Simulation summary

Within LAK on r2SCAN geometries, an O atom (bonded to 3 Ga; 2.71 Å from the defect) at an O vacancy (charge +2; the missing O was bonded to 4 Ga; nearest metals Ga at 2.2 Å, Ga at 2.3 Å, Ga at 3.1 Å, Ga at 3.1 Å and Ga at 3.1 Å) in amorphous In-Ga oxide (In:Ga = 1:5) (remark: such values missed their lab check; a learned potential made the glass; includes a lasting rearrangement of the glass) is found to have a quadrupole coupling C_Q of ¹⁷O of 4.32 MHz.

An O atom (neighbours Zn at 1.91 Å (which has 4 O), Zn at 1.92 Å (4 O), In at 2.09 Å (5 O), Zn at 2.11 Å (5 O); 3.36 Å from the defect) at an O vacancy holding one H (charge -1; as H on metal; the missing O was bonded to 3 In; nearest metals In at 1.9 Å, In at 2.0 Å, In at 2.7 Å, Zn at 3.0 Å and Zn at 3.1 Å) in amorphous ternary oxide containing indium and zinc in a mole ratio of 2 to 1 was studied in LAK on r2SCAN geometries (remark: such values missed their lab check; a learned potential made the glass; it may ionize in a larger cell; metals trap two of the electrons, and in HSE06 such forms are almost never as stable as charge +1), where its quadrupole coupling C_Q of ¹⁷O equals 2.55 MHz and its field-gradient asymmetry η equals 0.45.

Within r²SCAN, an O atom (bonded to 3 Ga; 3.26 Å from the defect) at interstitial H (charge +1; as a hydroxyl; nearest metals Ga at 2.4 Å, Ga at 2.5 Å, Ga at 3.0 Å, Ga at 3.1 Å and Ga at 3.2 Å) in Ga$_2$O$_3$ (amorphous) (remark: such values missed their lab check; a learned potential made the glass) is found to have a quadrupole coupling C_Q of ¹⁷O of 5.16 MHz and a field-gradient asymmetry η of 0.57.

Within HSE06 on r2SCAN geometries, an O atom (bonded to 3 In; 2.68 Å from the defect) at an O vacancy holding one H (charge -1; as H on metal; the missing O was bonded to 3 In; nearest metals In at 1.8 Å, In at 2.2 Å, In at 2.2 Å, In at 2.9 Å and In at 3.6 Å) in amorphous In-Ga-Zn oxide (In:Ga:Zn = 10:1:1) (remark: such values missed their lab check; a learned potential made the glass; it may ionize in a larger cell; metals trap two of the electrons, and in HSE06 such forms are almost never as stable as charge +1) is found to have a quadrupole coupling C_Q of ¹⁷O of -2.93 MHz.

Within r²SCAN, an O atom (bonded to 3 Zn; 3.16 Å from the defect) at an O vacancy (charge 0; the missing O was bonded to 1 Ga and 3 Zn; nearest metals Zn at 1.5 Å, Ga at 1.7 Å, Zn at 2.2 Å, Zn at 2.2 Å and Zn at 3.3 Å) in amorphous ternary oxide containing gallium and zinc in a mole ratio of 1 to 2 (remark: such values missed their lab check; a learned potential made the glass) is found to have a quadrupole coupling C_Q of ¹⁷O of 5.12 MHz and a field-gradient asymmetry η of 0.66.

Within LAK on r2SCAN geometries, an O atom (bonded to 3 In at 2.03 to 2.17 Å) in amorphous In-Ga-Zn oxide (In:Ga:Zn = 4:1:1) (defect-free, quenched sample 6) (remark: such values missed their lab check; a learned potential made the glass) is found to have a quadrupole coupling C_Q of ¹⁷O of 4.44 MHz.

An O atom (bonded to 1 In, 1 Ga and 2 Zn at 1.96 to 2.11 Å) in amorphous multicomponent oxide with In, Ga and Zn cations in a mole ratio of 1:2:1 (no defects, quench #8) was studied in LAK on r2SCAN geometries (remark: such values missed their lab check; a learned potential made the glass), where its quadrupole coupling C_Q of ¹⁷O equals -1.00 MHz.

An O atom (bonded to 4 In; 2.52 Å from the defect) at interstitial H (charge -1; as H on metal; nearest metals In at 1.8 Å, In at 2.3 Å, In at 2.5 Å, In at 3.1 Å and In at 3.1 Å) in amorphous ternary oxide containing indium and zinc in a mole ratio of 5 to 1 was studied in r²SCAN (remark: such values missed their lab check; a learned potential made the glass; usually not the lowest form at this charge; includes a lasting rearrangement of the glass), where its quadrupole coupling C_Q of ¹⁷O equals -1.42 MHz and its field-gradient asymmetry η equals 0.35.

Within LAK on r2SCAN geometries, an O atom (bonded to 3 Ga at 1.86 to 1.91 Å) in amorphous ternary oxide containing gallium and zinc in a mole ratio of 2 to 1 (no defects, quench #7) (remark: such values missed their lab check; a learned potential made the glass) is found to have a quadrupole coupling C_Q of ¹⁷O of 4.63 MHz.

Within LAK on r2SCAN geometries, an O atom (bonded to 3 In; 3.47 Å from the defect) at an O vacancy (charge +2; the missing O was bonded to 4 In; nearest metals In at 2.1 Å, In at 2.2 Å, In at 2.4 Å, In at 2.7 Å and In at 3.2 Å) in amorphous ternary oxide containing indium and gallium in a mole ratio of 2 to 1 (remark: such values missed their lab check; a learned potential made the glass) is found to have a quadrupole coupling C_Q of ¹⁷O of 4.04 MHz.

Within LAK on r2SCAN geometries, an O atom (bonded to 2 Ga and 1 Zn; 2.76 Å from the defect) at interstitial H (charge -1; as H on metal; nearest metals In at 1.9 Å, Ga at 1.9 Å, Zn at 2.0 Å, Ga at 3.1 Å and Ga at 3.3 Å) in amorphous multicomponent oxide with In, Ga and Zn cations in a mole ratio of 1:3:2 (remark: such values missed their lab check; a learned potential made the glass; usually not the lowest form at this charge) is found to have a quadrupole coupling C_Q of ¹⁷O of 4.84 MHz.

Within r2SCAN with semicore states, an O atom (bonded to 2 In and 1 Ga at 1.86 to 2.17 Å) in amorphous multicomponent oxide with In, Ga and Zn cations in a mole ratio of 2:1:2 (no defects, quench #5) (remark: such values missed their lab check; a learned potential made the glass) is found to have a quadrupole coupling C_Q of ¹⁷O of 5.28 MHz.

An O atom (bonded to 2 In and 2 Zn at 1.97 to 2.15 Å) in amorphous multicomponent oxide with In, Ga and Zn cations in a mole ratio of 1:1:2 (no defects, quench #8) was studied in LAK on r2SCAN geometries (remark: such values missed their lab check; a learned potential made the glass), where its quadrupole coupling C_Q of ¹⁷O equals -2.06 MHz.

An O atom (bonded to 3 Ga at 1.83 to 2.02 Å) in amorphous multicomponent oxide with In, Ga and Zn cations in a mole ratio of 1:4:1 (no defects, quench #8) was studied in r2SCAN with semicore states (remark: such values missed their lab check; a learned potential made the glass), where its quadrupole coupling C_Q of ¹⁷O equals 4.97 MHz.

Within HSE06 on r2SCAN geometries, an O atom (of a hydroxyl; neighbours In at 2.21 Å (which has 6 O), In at 2.23 Å (6 O), In at 2.29 Å (6 O); H at 0.972 Å; 0.97 Å from the defect) at interstitial H (charge +1; as a hydroxyl; nearest metals In at 2.6 Å, In at 2.6 Å, In at 2.6 Å, Ga at 2.7 Å and In at 2.8 Å) in amorphous In-Ga-Zn oxide (In:Ga:Zn = 3:1:1) (remark: such values missed their lab check; a learned potential made the glass; includes a lasting rearrangement of the glass) is found to have a quadrupole coupling C_Q of ¹⁷O of -6.15 MHz and a field-gradient asymmetry η of 0.67.

Within r²SCAN, an O atom (bonded to 3 In and 1 Zn; 2.86 Å from the defect) at an O vacancy (charge 0; the missing O was bonded to 1 In, 1 Ga and 1 Zn; nearest metals In at 1.8 Å, Ga at 2.5 Å, Zn at 2.6 Å, Zn at 2.7 Å and In at 3.3 Å) in amorphous multicomponent oxide with In, Ga and Zn cations in a mole ratio of 3:2:1 (remark: such values missed their lab check; a learned potential made the glass; it may ionize in a larger cell) is found to have a quadrupole coupling C_Q of ¹⁷O of 3.01 MHz and a field-gradient asymmetry η of 0.16.

An O atom (bonded to 3 In and 1 Ga at 1.94 to 2.52 Å) in amorphous multicomponent oxide with In, Ga and Zn cations in a mole ratio of 2:1:3 (no defects, quench #5) was studied in r2SCAN with semicore states (remark: such values missed their lab check; a learned potential made the glass), where its quadrupole coupling C_Q of ¹⁷O equals 3.21 MHz.

Within LAK on r2SCAN geometries, an O atom (bonded to 4 Zn; 3.40 Å from the defect) at interstitial H (charge +1; as a hydroxyl; nearest metals Zn at 2.4 Å, Zn at 2.6 Å, Zn at 3.1 Å, Ga at 3.1 Å and Zn at 3.1 Å) in amorphous ternary oxide containing gallium and zinc in a mole ratio of 1 to 5 (remark: such values missed their lab check; a learned potential made the glass) is found to have a quadrupole coupling C_Q of ¹⁷O of 1.29 MHz.

An O atom (bonded to 1 Ga and 3 Zn; 3.81 Å from the defect) at interstitial H (charge -1; as H on metal; nearest metals Zn at 1.8 Å, Ga at 1.8 Å, Zn at 2.2 Å, Zn at 2.5 Å and Zn at 2.7 Å) in amorphous In-Ga-Zn oxide (In:Ga:Zn = 1:1:4) was studied in HSE06 on r2SCAN geometries (remark: such values missed their lab check; a learned potential made the glass; usually not the lowest form at this charge), where its quadrupole coupling C_Q of ¹⁷O equals -1.97 MHz.

An O atom (bonded to 3 Ga; 3.38 Å from the defect) at interstitial H (charge -1; as a hydroxyl; nearest metals Ga at 2.4 Å, Ga at 2.5 Å, Ga at 2.6 Å, Ga at 2.6 Å and Ga at 2.9 Å) in amorphous Ga-Zn oxide (Ga:Zn = 5:1) was studied in r²SCAN (remark: such values missed their lab check; a learned potential made the glass; metals trap two of the electrons; includes a lasting rearrangement of the glass), where its quadrupole coupling C_Q of ¹⁷O equals 5.26 MHz and its field-gradient asymmetry η equals 0.41.

An O atom (bonded to 2 In and 1 Zn; 3.55 Å from the defect) at an O vacancy with one H 4.1 Å away (charge -1; as H on metal; the missing O was bonded to 2 In and 2 Zn; the metals nearest to the vacant site are Zn at 1.6 Å, In at 1.8 Å, In at 2.5 Å, In at 3.1 Å and Zn at 3.3 Å) in amorphous ternary oxide containing indium and zinc in a mole ratio of 1 to 1 was studied in LAK on r2SCAN geometries (remark: such values missed their lab check; a learned potential made the glass; metals trap two of the electrons, and in HSE06 such forms are almost never as stable as charge +1), where its quadrupole coupling C_Q of ¹⁷O equals 4.19 MHz.

An O atom (bonded to 3 In at 2.01 to 2.14 Å) in In$_2$O$_3$ (amorphous) (no defects, quench #5) was studied in LAK on r2SCAN geometries (remark: such values missed their lab check; a learned potential made the glass), where its quadrupole coupling C_Q of ¹⁷O equals 4.16 MHz.

An O atom (bonded to 3 In and 1 Zn; 3.95 Å from the defect) at interstitial H (charge +1; as a hydroxyl; nearest metals Zn at 2.4 Å, Zn at 2.5 Å, Zn at 2.7 Å, Zn at 2.8 Å and Ga at 3.1 Å) in amorphous multicomponent oxide with In, Ga and Zn cations in a mole ratio of 3:1:2 was studied in HSE06 on r2SCAN geometries (remark: such values missed their lab check; a learned potential made the glass), where its quadrupole coupling C_Q of ¹⁷O equals -1.82 MHz.

An O atom (neighbours Ga at 1.86 Å (which has 4 O), In at 2.05 Å (4 O), In at 2.37 Å (6 O); 2.42 Å from the defect) at an O vacancy (charge 0; the missing O was bonded to 2 In and 1 Ga; nearest metals In at 1.6 Å, Ga at 1.6 Å, In at 2.3 Å, In at 3.2 Å and Ga at 3.5 Å) in amorphous ternary oxide containing indium and gallium in a mole ratio of 3 to 1 was studied in HSE06 on r2SCAN geometries (remark: such values missed their lab check; a learned potential made the glass), where its quadrupole coupling C_Q of ¹⁷O equals 5.55 MHz and its field-gradient asymmetry η equals 0.33.

An O atom (bonded to 1 In and 3 Zn at 1.96 to 2.09 Å) in amorphous ternary oxide containing indium and zinc in a mole ratio of 1 to 2 (no defects, quench #4) was studied in r2SCAN with semicore states (remark: such values missed their lab check; a learned potential made the glass), where its quadrupole coupling C_Q of ¹⁷O equals 1.83 MHz.

Within LAK on r2SCAN geometries, an O atom (bonded to 3 Zn; 3.19 Å from the defect) at an O vacancy with one H 2.2 Å away (charge -1; as H on metal; the missing O was bonded to 4 Zn; the metals nearest to the vacant site are Zn at 1.6 Å, Zn at 1.6 Å, Zn at 1.9 Å, Zn at 2.3 Å and Zn at 3.4 Å) in amorphous ternary oxide containing indium and zinc in a mole ratio of 1 to 5 (remark: such values missed their lab check; a learned potential made the glass; it may ionize in a larger cell; metals trap two of the electrons, and in HSE06 such forms are almost never as stable as charge +1) is found to have a quadrupole coupling C_Q of ¹⁷O of 4.43 MHz.

An O atom (bonded to 2 In and 2 Zn; 3.67 Å from the defect) at interstitial H (charge -1; as H on metal; nearest metals Zn at 1.6 Å, Zn at 1.7 Å, Zn at 2.7 Å, In at 2.9 Å and Zn at 3.2 Å) in amorphous ternary oxide containing indium and zinc in a mole ratio of 1 to 3 was studied in HSE06 on r2SCAN geometries (remark: such values missed their lab check; a learned potential made the glass; usually not the lowest form at this charge; includes a lasting rearrangement of the glass), where its quadrupole coupling C_Q of ¹⁷O equals 1.70 MHz.

An O atom (bonded to 2 In and 2 Ga; to 2 In and 1 Ga without the defect; 3.44 Å from the defect) at an O vacancy with one H 3.3 Å away (charge -1; as H on metal; the missing O was bonded to 1 In and 2 Ga; the metals nearest to the vacant site are In at 1.5 Å, Ga at 1.7 Å, Ga at 2.7 Å, Ga at 3.5 Å and In at 3.7 Å) in amorphous ternary oxide containing indium and gallium in a mole ratio of 1 to 1 was studied in r²SCAN (remark: such values missed their lab check; a learned potential made the glass; metals trap two of the electrons, and in HSE06 such forms are almost never as stable as charge +1), where its quadrupole coupling C_Q of ¹⁷O equals -2.31 MHz and its field-gradient asymmetry η equals 0.56.

An O atom (bonded to 2 Ga and 2 Zn at 1.88 to 2.22 Å) in amorphous ternary oxide containing gallium and zinc in a mole ratio of 1 to 1 (no defects, quench #4) was studied in r2SCAN with semicore states (remark: such values missed their lab check; a learned potential made the glass), where its quadrupole coupling C_Q of ¹⁷O equals -3.18 MHz.

An O atom (bonded to 1 In and 2 Ga at 1.89 to 2.20 Å) in amorphous ternary oxide containing indium and gallium in a mole ratio of 1 to 2 (no defects, quench #3) was studied in LAK on r2SCAN geometries (remark: such values missed their lab check; a learned potential made the glass), where its quadrupole coupling C_Q of ¹⁷O equals 4.28 MHz.

An O atom (bonded to 1 In, 2 Ga and 1 Zn at 1.88 to 2.27 Å) in amorphous In-Ga-Zn oxide (In:Ga:Zn = 2:3:1) (defect-free, quenched sample 8) was studied in LAK on r2SCAN geometries (remark: such values missed their lab check; a learned potential made the glass), where its quadrupole coupling C_Q of ¹⁷O equals 3.93 MHz.

Within r²SCAN, an O atom (bonded to 2 In and 1 Ga; 2.88 Å from the defect) at an O vacancy with one H 3.5 Å away (charge -1; as H on metal; the missing O was bonded to 3 In and 1 Ga; the metals nearest to the vacant site are In at 1.6 Å, In at 1.8 Å, In at 2.2 Å, Zn at 3.5 Å and Ga at 3.6 Å) in amorphous InGaZnO4 (remark: such values missed their lab check; a learned potential made the glass; metals trap two of the electrons, and in HSE06 such forms are almost never as stable as charge +1) is found to have a quadrupole coupling C_Q of ¹⁷O of 4.06 MHz and a field-gradient asymmetry η of 0.15.